HSE gives an O vacancy near the interface of SiO2 on the polar faces of 4H-SiC (model 3) (0.6 Å into the amorphous SiO2 from interface 2, the C face, (000-1), of 4H-SiC against SiO2, total charge +1, reaction: among the atoms of Si-H-C, a step that breaks C-H and Si-H and forms C-Si and O-H) (remark: one path at one site in one model; a more direct path may be much lower; the reactants have a lower arrangement; not checked against measurements) a forward barrier height of 0.65 eV.